HSE gives LiPbCl₃ (R3c, #161) a calculated energy gap of 5.0 eV. HSE gives LiI3 (R32) a calculated energy gap of 1.8 eV. r2SCAN+U predicts that BeCrF₆ (R3̄, #148) has a calculated energy gap of 0.9 eV. HSE gives InF₃ (Pm3̄m, #221) a calculated energy gap of 6.1 eV. In the lab, InF3 (R-3c) shows a band gap of 8.2 eV.